We ran HSE on N_O–Cu_i in α-quartz silicon(IV) oxide in P3_221, trigonal (charge -1, spin 1/2, about C1 symmetry, nucleus: Cu with 1 N at 1.90 Å, 1 Si at 2.31 Å and 1 O at 2.36 Å, part of the defect and with the most spin) (remark: transition-metal guests' couplings missed their lab check; this charge is never the stable one) and found that its copper-63 isotropic hyperfine parameter is 2415 MHz and its ⁶³Cu anisotropic HFCC T with A∥ = A_iso + 2T is 46.5 MHz.